Simulation summary

unfunctionalized a-HfO2, reaction SiMe3(NMe2) → SiMe3* + NMe2* (dissociative adsorption), in-plane supercell area of 1.19 nm²; r2SCAN+rVV10 (remark: this method missed its lab check on barriers; one patch of a glass that a learned potential made); activation energy from the adsorbed state: 0.81 eV; ΔE‡ relative to separated reactants: -0.96 eV; ΔE‡_rev: 1.43 eV; overall activation energy (maximum energy increase from any state to any later state): 0.81 eV
clean GaN(000-1)-(2×2) with Ga adatoms, reaction C3H8(g) → CH(CH3)2* + H* (dissociative adsorption; CH(CH3)2 goes to the Ga adatom and H to the N rest atom) at an adatom and the nearest rest atom (bare Ga and bare N), A = 1.05 nm² per surface cell; HSE06-D3(BJ)//r2SCAN+rVV10 (remark: r2SCAN+rVV10 missed its lab check on barriers); activation energy from the adsorbed state: 1.09 eV; apparent activation energy (TS relative to the separated reactants): 0.55 eV; backward reaction barrier: 3.36 eV; overall activation energy, largest rise from any state to a later one: 1.09 eV
a-Al2O3 with 7.2 OH groups per nm² after chemisorption of Ru(PhEt)(Et-chd) at a surface O-H site to form O-Ru(PhEt)(Et-chd·H)*, reaction Ru(PhEt)(Et-chd·H)* + H2 → RuH(PhEt)(Et-chd·H)* + H* (with that H on an atom that held the fragment), A = 1.11 nm² per cell; optB88-vdW//r2SCAN+rVV10 (remark: not checked against measurements; a lower path may exist; one patch of a glass that a learned potential made; the adsorbed and transition states count from slightly different forms of the surface; the reference surface relaxed to a lower form; the slab has a lower form; the surface rearranged as it relaxed); activation barrier from the adsorbed state: 0.87 eV
Si(111) capped by a monolayer of Cl, one on each topmost Si, etch step Cl2(g) → Cl (held as an anion, near the surface but with no covalent bond to it) + Cl (on its neighbour Si and a further Si), with the surface's Si-Si parted (the first reaction of Cl2 near the Si-Si back bond of (*Si)3SiCl), surface area of 1.15 nm² per cell; HSE06-D3(BJ)//r2SCAN+rVV10 with a CCSD(T) cluster correction (remark: r2SCAN+rVV10 missed its lab check on barriers; another bond may react more easily); activation energy from the adsorbed state: 2.03 eV; energy of the transition state relative to the isolated reactants: 1.89 eV; backward reaction barrier: 0.19 eV; overall energy barrier (largest energy rise from any state to any later state): 2.03 eV
Ge(100)-(2×1), with one H on each dimer atom, reaction SiH4 → SiH3* + H*, 1.28 nm² cell; optB88-vdW//r2SCAN+rVV10 (remark: r2SCAN+rVV10 missed its lab check on barriers); activation barrier from the adsorbed state: 1.66 eV; apparent barrier (transition state vs. separated reactants): 1.40 eV
amorphous SiO2 with 4.1 OH per nm², reaction O-SiMe(OMe)2* + H2O → O-SiMe(OH)(OMe)* + MeOH (co-reactant's ligand exchange; following O-H* + SiMe(OMe)3 → O-SiMe(OMe)2* + MeOH; the grafted Si is bonded to one O of the surface), 1.45 nm² cell; ωB97M-V//r2SCAN+rVV10 with a CCSD(T) cluster correction (remark: r2SCAN+rVV10 missed its lab check on barriers; one patch of a glass that a learned potential made); activation energy from the adsorbed state: 1.22 eV; apparent activation energy (TS relative to the separated reactants): 0.75 eV; Eb,rev referenced to the adsorbed products: 0.95 eV
bare Ru(0001), reaction C4H10O3P* + H2O → BuPO3H2 + OH* at a full inhibitor layer of butylphosphonic acid (bound by BuPO3H2 → PC4H10O3* + ½ H2; 5.7 per nm²), 1.57 nm² cell; optB88-vdW//r2SCAN+rVV10 (remark: r2SCAN+rVV10 missed its lab check on layers' densities and losses; a higher saddle may lie on the way; a lower path may exist; includes a rearrangement of the surface); activation barrier from the adsorbed state: 1.76 eV
β-phase Si3N4(0001) with surface group densities of 6.0 nm⁻² (NH2) and 6.0 nm⁻² (NH), reaction N-H* + SiH(NMe2)3 → N-SiH(NMe2)2* + HNMe2 (first ligand exchange), A = 1.50 nm² per surface cell; rev-vdW-DF2//r2SCAN+rVV10 (remark: r2SCAN+rVV10 missed its lab check on barriers); activation energy from the adsorbed state: 1.45 eV; apparent activation energy (TS relative to the separated reactants): 0.91 eV; Eb,rev referenced to the adsorbed products: 1.65 eV; overall energy barrier including desorption (largest rise from any state to a later one): 1.45 eV
fluorinated wurtzite ZnO(0001), with 5.6 bridging F per nm², etch step *ZnF + HF(g) → *ZnF-F + H (on 1 O) (HF splitting its H-F bond), site containing one O initially bound to Zn atoms 1.93, 1.93, 1.93 and 1.98 Å away, 1.08 nm² slab cell; r2SCAN+rVV10 (remark: not checked against measurements; a barrierless path may exist; the polar slab has an unscreened field); activation energy from the adsorbed state: 1.16 eV; E(TS) − E(separated reactants): 0.14 eV; ΔE‡_rev: 0.52 eV
Cl-passivated Si(001)-(2×1), reaction C (second layer) + Si (top layer) → C (top layer) + Si (second layer) (direct exchange between the top two layers; the two bonded atoms swap places directly, with no adatom or vacancy to help), A = 2.36 nm² per surface cell; RPBE//r2SCAN+rVV10 (remark: not checked against measurements); barrier height: 3.13 eV; Ea,rev (from an intermediate): 1.86 eV
Si0.5Ge0.5(100)-(2×1), with one F on each dimer atom, etch step F(g) → F (on its neighbour Si), with the surface's Si-Si parted (the first reaction of F• near the Ge-Si dimer bond of (*Ge)2(*SiF)GeF), surface area of 1.22 nm² per cell; r2SCAN+rVV10 (remark: this method missed its lab check on barriers; a barrierless path may exist; a lower path may exist; another bond may react more easily; its electronic state is in doubt; one random arrangement of the alloy; semilocal DFT tends to lower or remove radicals' barriers; the etchant has already bound at the start; the saddle may be that of another motion); activation energy from the initial state: 0.28 eV; energy of the transition state relative to the isolated reactants: -2.84 eV
hydroxylated monoclinic ZrO2 (-111) surface with a bridging OH density of 4.5 nm⁻², reaction O-H* + hexyne → O-(hexyne·H)* (hexyne = 3-hexyne), A = 1.33 nm² per cell; ωB97M-V//r2SCAN+rVV10 (remark: r2SCAN+rVV10 missed its lab check on barriers; a lower path may exist); activation barrier from the adsorbed state: 1.28 eV; apparent barrier (transition state vs. separated reactants): 0.43 eV
Mo (110), bare, reaction MoCl5 → MoCl4* + Cl* at a full inhibitor layer of phenol (bound by phenol → C6H5O* + ½ H2; 2.6 per nm²), A = 1.54 nm² per cell; rev-vdW-DF2//r2SCAN+rVV10 (remark: not checked against measurements; the adsorbed precursor is ionized, so this holds only at about one per cell); activation barrier from the adsorbed state: 0.67 eV
clean TiN(100), reaction Hf(NMe2)4 → Hf(NMe2)3* + NMe2* (Hf(NMe2)4 = tetrakis(dimethylamido)hafnium), A = 1.16 nm² per cell; r2SCAN+rVV10 (remark: this method missed its lab check on barriers; crowded by its periodic images); activation barrier from the adsorbed state: 1.27 eV; apparent barrier (transition state vs. separated reactants): -1.76 eV
W(110) with 0.9×10¹⁴ cm⁻² F adsorbed on the terrace, etch step *WF3 + *F → WF4(g) (the W is an adatom, and takes F from the terrace), surface area of 1.13 nm² per cell; rev-vdW-DF2//r2SCAN+rVV10 (remark: not checked against measurements); activation energy barrier: 0.97 eV; reverse barrier height referenced to the adsorbed products: 0.68 eV
non-crystalline Ta2O5 with 4.7 surface OH groups per square nanometer, reaction O-H* + Hf(MeCp)2Me(OMe) → O-Hf(MeCp)2(OMe)* + CH4 (Hf(MeCp)2Me(OMe) = methoxo(methyl)bis(methylcyclopentadienyl)hafnium), A = 1.27 nm² per cell; r2SCAN+rVV10 (remark: this method missed its lab check on barriers; one patch of a glass that a learned potential made; the adsorbed molecule has a nearly broken bond; the slab has a lower form); activation barrier from the adsorbed state: 0.56 eV